Calculated properties

With LAK on r2SCAN geometries, we obtain for Si (Fd-3m) with O on 0.781% of the Si sites (3.9×10²⁰ cm⁻³) (periodic array of neutral dopants, at the undoped r2SCAN lattice, site symmetry mm2, no spin-orbit coupling) (remark: not checked against measurements) a shift on doping of the lowest level into which the valence band edge splits of -0.061 eV, a spectral weight of the lowest level into which the valence band edge splits of 59 %, a shift on doping of the second-lowest level into which the valence band edge splits of 0.020 eV and a spectral weight of the second-lowest level into which the valence band edge splits of 32 %.

Calculations on an O atom (bonded to Mo; accepting an H bond from O; one of 2 alike) of intact adsorbed MoO2Cl2 on Ge(100)-(2×1), with one OH and one H on each dimer, and every OH on the same side of the row (coverage 0.78 per nm²) with r2SCAN ΔSCF on r2SCAN+rVV10 geometries (remark: not checked against measurements; less sure, as electrons probably drifted into a level that the hole pulls down) yield a core-level O 1s binding-energy shift (relative to O bonded to Mo in gaseous MoO2Cl2) of -2.56 eV and a final-state (screening) part of the O 1s shift (relative to O bonded to Mo in gaseous MoO2Cl2) of -1.92 eV.

With transition-state theory on RPBE//r2SCAN+rVV10, we obtain for the reaction O-H* + NbF5 → O-NbF4* + HF (first ligand exchange) on hydroxylated monoclinic HfO2(-111), with 2.3 terminal OH and 2.3 bridging OH per nm² (1.31 nm² surface cell) (remark: r2SCAN+rVV10 missed its lab check on barriers; other bonds change too) a log10 of the rate constant of crossing the barrier in s⁻¹ (from the adsorbed state, 100 °C) of 2.8, a log10 of the rate constant of crossing the barrier in s⁻¹ (from the adsorbed state, 200 °C) of 4.9, a log10 of the rate constant of crossing the barrier in s⁻¹ (from the adsorbed state, 300 °C) of 6.3 and a log10 of the rate constant of crossing the barrier in s⁻¹ (from the adsorbed state, 400 °C) of 7.2.

Calculations on the elementary step SiHOCH(CH3)2* → CH3CH(CH3)O* + SiH* on Ti5Si3(0001) with mixed Si/Ti termination with harmonic transition-state theory on r2SCAN+rVV10//rev-vdW-DF2 (remark: the same calculation in rev-vdW-DF2 missed its lab check on barriers; run without spin, with rev-vdW-DF2's change with spin added; the program warned about an electronic state; the barrier may be too low, as DFT didn't follow the whole path) yield a log10 of the forward rate constant in s⁻¹ (200 °C) of 8.5, a log10 of the forward rate constant in s⁻¹ (300 °C) of 9.3, a log10 of the forward rate constant in s⁻¹ (400 °C) of 9.9 and a log10 of the backward rate constant in s⁻¹ (300 °C, per site at unit coverages) of -0.2.

Calculations on an extra B atom in amorphous WSi2 (mean over cells) with r2SCAN on a learned potential's geometries (remark: a learned potential made the glass) yield a mean hop length along the easiest endless path of 1.3 Å.

With HSE06 on r2SCAN+rVV10 geometries, we obtain for lanthanum-doped Hf0.25Zr0.75O2 in the polar Pca2_1 phase, La on 12.5% of cation sites with compensating V_O on 3.12% of O sites (cell and ions relaxed to zero stress, single Zr21Hf7La4O62 SQS cell) (remark: not checked against measurements; the polar phase is strongly distorted) a computed band gap (counting any defect levels) of 5.16 eV.

Calculations on cleavage fracture on a (111) plane decorated with Ni_Ir substitutional defects in Ir (space group Fm-3m, #225) (1 Ni per 4 primitive in-plane unit cells (planar density 3.91 × 10¹⁴ cm⁻²), electrically neutral cell, cleaved between layers initially 2.22 Å apart, Ni on the relaxed fracture surface) with DFT-r2SCAN (remark: r2SCAN probably overstates the clean faces' magnetism) yield a work function (of the face with Ni) of 5.35 eV.

Calculations on the gas-phase formation of BClI2 and HCl from BCl2I and HI by protonolysis with ωB97X-D3(BJ) yield a B-I distance (new bond in the first product) of 2.10 Å, a B-I Mayer bond order (new bond in the first product) of 1.33, a Hirshfeld charge on the B in the first product of 0.06 e, a H-Cl distance (new bond in the second product) of 1.28 Å and a H-Cl Mayer bond order (new bond in the second product) of 0.99.